boron monoarsenide (BAs) [No. 216], under (110)[001] shear, all other stress components relaxed
functional: DFT-r2SCAN
interatomic distance of the most elongated B-As neighbor pair at 17.5% applied shear strain: 2.248 Å
interatomic distance of the most elongated B-As neighbor pair at 21% applied shear strain: 2.310 Å
interatomic distance of the most elongated B-As neighbor pair at 23.6% applied shear strain: 2.383 Å
interatomic distance of the most elongated B-As neighbor pair at 24.5% applied shear strain: 2.409 Å
interatomic distance of the most elongated B-As neighbor pair at 26.2% applied shear strain: 2.476 Å
interatomic distance of the most elongated B-As neighbor pair at 28% applied shear strain: 3.336 Å